LAK on r2SCAN geometries run on low-density amorphous InGaZnO₄ (5.53 g/cm³), O atom (bonded to 2 In and 2 Zn; 3.70 Å from the defect) at an O vacancy (charge +2; the missing O was bonded to 1 Ga and 2 Zn; nearest metals Zn at 2.3 Å, Ga at 2.3 Å, Ga at 3.0 Å, Zn at 3.2 Å and Ga at 3.8 Å) (remark: such values missed their lab check; a learned potential made the glass; includes a lasting rearrangement of the glass) finished: nuclear quadrupole coupling constant C_Q of ¹⁷O = -2.56 MHz
r²SCAN run on interstitial Sb atom in organosilicate glass (SiCOH) with CH3:Si = 1:1, charge state +1, EF at midgap, averaged over the lowest-energy site of each cell (remark: not checked against measurements; the glass is a bond-switching model) finished: E_sol (ref. bulk Sb) = 3.06 eV, incorporation energy relative to an isolated Sb atom = 0.52 eV
PBEsol on r2SCAN+rVV10 geometries run on unsupported w-AlN(0001) film (P6_3mc, 2 cation layers), bare, faces named by its polarization as cut (remark: not checked against measurements; the film left that phase as it relaxed, and what it became depends on the search) finished: surface excess energy per unit area relative to the parent crystal, averaged over both sides = 1.417 J/m², ΔE vs. bulk WZ (P63mc) = 736.9 meV per cation, electron potential energy in vacuum outside the positive polar surface minus that outside the negative one = 0.00 eV
r2SCAN-D4//ωB97X-D3(BJ) run on gas-phase dissociative electron attachment e⁻ + c-C3F6 → C3F5⁻ (SMILES F[C]1C(F)(F)C1(F)F) + F, parent molecule: hexafluorocyclopropane (remark: not checked against measurements) finished: reaction threshold energy from thermochemistry at 0 K = 2.19 eV
r²SCAN run on single Ru interstitial in silicon-rich amorphous SiN:H with 13% H content, charge state +2, EF at midgap, averaged over the lowest-energy site of each cell (remark: not checked against measurements; the glass is a bond-switching model) finished: E_sol (ref. bulk Ru) = 2.80 eV, incorporation energy relative to an isolated Ru atom = -3.48 eV
LAK + Landauer transport run on Σ11 (332)[1-10] symmetric tilt grain boundary in bcc Ta (remark: the same calculation in r2SCAN missed its lab check) finished: area-specific resistance = 0.836 fΩ m², mean reflection coefficient for electrons = 57.7 %, Landauer conductance per unit area = 0.6908 ×10¹⁵ S/m²
B3LYP-D4/C-PCM with no outer waters run on [Hg(C₃H₃O₄)(OH)(H₂O)₂]⁰(aq), distorted seesaw, singlet, ligand bound by 1 carboxyl O, protonated at carboxyl O; ligand, in any protonation state: malonate finished: oxygen–hydrogen bond length for the most positive hydrogen = 0.977 Å, ZPE = 328.3 kJ/mol, co-ordination number of the mercury centre = 4
r2SCAN+rVV10 on r2SCAN geometries run on pristine molybdenum (110) surface, one impact of a neutral 35 eV Ar atom, incident along the normal, on a line that passes 0.87 Å from Mo at the top and 0.84 Å from Mo 2.1 Å below the top, slab at 0 K, at the moment of the greatest force on the projectile (remark: not checked against measurements; one trajectory, not a mean) finished: potential energy relative to the slab at rest and the projectile at infinity = 19.02 eV
HSE06 on r2SCAN+rVV10 geometries run on GaN in the NaCl (B1) structure containing 12.5% magnesium and 12.5% hafnium on the metal sites, zero stress, one Ga₃₆Mg₆Hf₆N₄₈ special quasirandom structure (SQS) (remark: the same calculation in r2SCAN+rVV10 missed its lab check) finished: relative energy with respect to the wurtzite phase = 550.6 meV per formula unit
rev-vdW-DF2 run on CH₃C adsorbate on the Al/Co-terminated CoAl(110) facet finished: d(C_ads–Co_surf), shortest = 1.83 Å, d(C_ads–Al_surf), shortest = 2.41 Å, length of the C–C bond in the adsorbed state = 1.49 Å, adsorbate C–H bond length = 1.10 Å
r2SCAN+rVV10//rev-vdW-DF2 run on elementary step RhCl₃* + H* → RhCl₂* + HCl* on Rh(111) (remark: the same calculation in rev-vdW-DF2 missed its lab check; only an estimate, as no saddle converged; the slab's lower magnetic state isn't used) finished: Ea relative to separately adsorbed reactants = 1.43 eV
ωB97M-V/SMD//B3LYP-D4 run on Si–O scission in SiF₃-OH by H₃PO₄(aq), microsolvated by 3 extra waters, 1 mol/L etchant, associative route (remark: this method missed its lab check; the vibrations don't confirm a saddle) finished: Gibbs free energy change at 25 °C from the separated reactants to transition state 1 (Si-O bond-forming step) = 26.3 kJ/mol
r2SCAN + Boltzmann transport run on D8m pentatungsten trisilicide (remark: this method missed its lab check; the mean free path is too short for Boltzmann transport to be reliable) finished: electron mean free path λ along a at 295 K, from the ρλ product and the phonon-limited resistivity = 3.33 nm, electron mean free path in the c direction at 295 K, as the ρλ product over the electron-phonon resistivity = 3.21 nm, electron mean free path along [100], weighted by contribution to the current, at 295 K = 3.72 nm, λe along c (current-weighted, T = 295 K) = 3.66 nm
PBEsol + Landauer transport run on (303̄2) twin boundary of TaN with the WC structure (remark: the same calculation in r2SCAN missed its lab check on pure metals' clean boundaries; a lower structure may exist; sensitive to the cell, as the crystal has few channels; its magnetic state is unsure) finished: spin-up specific resistance = 190 fΩ m², spin-down RA product = 190 fΩ m²
r²SCAN run on a-InGaO (In:Ga = 2:1), O atom (bonded to 2 In and 2 Ga; 3.32 Å from the defect) at an O vacancy holding two H (charge 0; as two H on metals; the missing O was bonded to 3 In and 1 Ga; nearest metals Ga at 1.9 Å, In at 2.2 Å, In at 2.3 Å, In at 2.5 Å and In at 3.4 Å) (remark: such values missed their lab check; a learned potential made the glass) finished: nuclear quadrupole coupling constant C_Q of ¹⁷O = 3.62 MHz, electric field gradient asymmetry parameter = 0.77
r²SCAN run on tungsten mononitride (space group Pm3̄m), cobalt substitutional on tungsten, chemical potentials bounded by the elemental phases or spontaneous vacancy formation, competing compounds not considered (remark: not checked against measurements) finished: solution energy of Co under W-rich conditions, relative to bulk Co = 2.05 eV, solution energy of Co under N-rich conditions, relative to bulk Co = 1.10 eV
HSE06 (relaxed in HSE06) run on O interstitial in amorphous In-Zn-O (In:Zn = 1:1), peroxide dumbbell when relaxed at charge 0, O–Zn 2.12 Å and O–In 2.19 Å at one end, O–In 2.25/2.34/2.55 Å at the other (remark: a learned potential made the glass; not checked against measurements, and a related check on crystals missed; one site in one model; includes a lasting rearrangement of the glass) finished: (0/-) charge transition level below the CBM = -0.12 eV, (-/2-) charge transition level below the CBM = 0.92 eV, (0/2-) charge transition level above the VBM = 1.60 eV, (0/-) charge transition level above the VBM = 2.12 eV, (-/2-) charge transition level above the VBM = 1.09 eV
r2SCAN molecular dynamics run on hafnium dioxide, O PKA, monoclinic baddeleyite structure, axes a < b < c, β = 99°, bonded to 4 Hf, 192-atom cell at 0 K, kicked along [0.17 -1 0.28], 30° from pointing at a bonded neighbour, on a line that passes 1.1 Å from the Hf atom 1.9 Å ahead, one trajectory after a recoil of 35.7 eV finished: kinetic energy of the primary knock-on atom at 2.71 fs = 32.09 eV, kinetic energy of the primary knock-on atom at 3.81 fs = 27.57 eV, kinetic energy of the primary knock-on atom at 5.53 fs = 17.92 eV, kinetic energy of the primary knock-on atom at 8.27 fs = 14.79 eV, kinetic energy of the primary knock-on atom at 12.26 fs = 15.63 eV, kinetic energy of the primary knock-on atom at 19.14 fs = 7.65 eV
r2SCAN+rVV10 run on single WS₂ layer in the AcA position atop an AbA CaC-stacked MoS₂ homobilayer, stacking listed bottom to top, anions in uppercase, layers strained to a common in-plane lattice constant (remark: not checked against measurements) finished: areal density of electrons transferred upward from layer 1 to layer 2 = -1.79 ×10¹² cm⁻², areal density of electrons transferred upward from layer 2 to layer 3 = -0.84 ×10¹² cm⁻²
r2SCAN-D4/SMD//B3LYP-D4 with 12 explicit outer waters run on the aqueous equilibrium [Hf(OH)6]²⁻ + H4SiO4 ⇌ [Hf(H3SiO4)(OH)5]²⁻ + H2O, ligand, in any protonation state: silicate (remark: not checked against measurements, and ωB97M-V/SMD's mean absolute error on binding constants is 1.8 log units; a structure keeps a stray imaginary mode) finished: log Keq at 25 °C = 4.3
rev-vdW-DF2 run on C2 adsorbed on Ru(10-11) finished: q_ads (Bader) = -1.00 e, work function change upon adsorption at one adsorbate per 0.93 nm² = 0.09 eV, highest harmonic wavenumber of the adsorbate = 1103 cm⁻¹
HSE06 on r2SCAN geometries run on amorphous mixed oxide of indium, gallium and zinc in the atomic proportions 2:2:1, O atom (bonded to 2 In, 1 Ga and 1 Zn; 3.39 Å from the defect) at interstitial H (charge -1; as H on metal; nearest metals Zn at 1.6 Å, In at 2.1 Å, Ga at 2.7 Å, In at 2.8 Å and In at 3.3 Å) (remark: such values missed their lab check; a learned potential made the glass; usually not the lowest form at this charge; includes a lasting rearrangement of the glass) finished: nuclear quadrupole coupling constant C_Q of ¹⁷O = 2.27 MHz
HISS run on wurtzite gallium(III) nitride, tungsten substitutional on gallium, net spin moment: 1 μB for charge +2, 2 μB for charge +1 finished: generalized coordinate change ΔQ, charge states +2/+1 = 1.34 amu^½ Å, maximum displacement of any atom between the q = +2 and q = +1 geometries = 0.09 Å
DFT-LDA run on tetragonal (P42/nmc) Hf0.5Zr0.5O2 with Te on 12.5% of the cation sites, stress-free, one quasi-random Hf14Zr14Te4O64 cell (remark: not checked against measurements; the tetragonal cell is distorted, and is tetragonal only on average) finished: theoretical band gap Eg (counting any defect levels) = 3.07 eV
GGA-PBEsol run on rutile TiO2 with 1 Ge for Ti in 8 formula units, (001) film at -2% biaxial strain, space group C2/m, the ideal rutile cell's axes a ≤ b, single domain at 0 K and fixed strain (remark: the same calculation in r2SCAN+rVV10 missed its lab check; undoped rutile TiO2 comes out much too soft) finished: out-of-plane dielectric constant between fields of ±1 MV/cm = 149, out-of-plane polarization change ΔP⊥ under an applied field of 1 MV/cm = 13.11 μC/cm², energy density ∫E dP on charging to 1 MV/cm along the surface normal = 6.26 J/cm³
GGA-PBEsol run on fcc Cu(111) / Lu-terminated C15 Al2Lu(111) junction, sequence from the lowest layer up, 13:3 near-coincidence of surface cells, strains within 1.7%, 16° rotation between one crystal's close-packed rows and the next's (remark: the same calculation in r2SCAN missed its lab check; an idealized interface) finished: work of adhesion between lower Cu and upper Al₂Lu = 2.88 J/m²
r2SCAN-D4//ωB97X-D3(BJ) run on the gas-phase ion-pair formation e⁻ + Et2S2 → CH3CH2SSCH2⁺ (rearranged) + CH3⁻ + e⁻, parent molecule: diethyl disulfide (remark: not checked against measurements) finished: reaction threshold energy from thermochemistry at 0 K = 10.13 eV
PBEsol on r2SCAN+rVV10 geometries run on Al-substituted rutile TiO₂ (8-f.u. supercell, 2 Al_Ti, 1 oxygen vacancy), film orientation: (001), biaxial strain: +1%, space group: Cm, configuration: lowest in energy found, axes: ideal rutile cell with a ≤ b (remark: this method missed its lab check) finished: optical dielectric constant along the a axis = 5.48, optical dielectric constant along the b axis = 5.48, optical permittivity ε∞ along c = 6.48
r2SCAN+rVV10 run on adsorbate-free GaAs(001)-β2(2×4), reaction GaCl3(g) → GaCl2* + Cl* (dissociative adsorption) at the two atoms of one dimer (bare As and bare As), top dimer, 2.55 nm² surface cell (remark: this method missed its lab check on barriers) finished: barrier height referenced to the adsorbed state = 2.67 eV, apparent activation energy (TS relative to the separated reactants) = 1.01 eV, backward reaction barrier = 1.83 eV
PBE0-D3(BJ)//ωB97X-D3(BJ) run on reactant complex of the gas-phase reaction HF + Si(OH)3(Si(OH)3) → SiH(OH)3 + SiF(OH)3, singlet; second reactant: a molecular model of an oxygen vacancy, which is an Si-Si bond; surface modeled: silica (remark: not checked against measurements) finished: enthalpy at 298 K with respect to the infinitely separated reactants = -50.2 kJ/mol
r²SCAN run on a Ga dangling bond (backed by two As and one O) near the interface of Al2O3 on Ga-terminated GaAs(001), 0.5 Å into the GaAs from interface 2, the lower cation-terminated (001) face of GaAs against Al2O3, total charge 0, reaction: Ga-H → bare Ga + H on a nearby anion (remark: one path at one site in one model; only H's modes are counted; not checked against measurements) finished: zero-point energy contribution to the forward reaction barrier for hydrogen (¹H) = -0.067 eV, ΔE_ZPE‡ (forward, D) = -0.047 eV, zero-point vibrational energy correction to the reverse activation barrier, ordinary hydrogen (¹H) = -0.151 eV, change in reverse barrier height due to zero-point energy, D case = -0.107 eV, zero-point energy contribution to ΔE of reaction, with hydrogen = 0.084 eV, zero-point energy contribution to ΔE of reaction, with deuterium = 0.059 eV
r2SCAN+rVV10 run on Cu₂O(100) with 5.6 bridging OH/nm² (model of native copper oxide), H2O adsorbed on a full inhibitor layer of acetylacetone (enol) (bound by Hacac + OH* → C5H7O2* + H2O; 2.8 per nm²), 1.43 nm² surface unit cell finished: change in the cell's dipole moment on adsorption (positive if its positive end points outward) = -0.12 e Å, adsorption-energy ZPE correction = 0.11 eV, ΔS_ads^harm at 250 °C, 1 bar = -150 J/(mol K)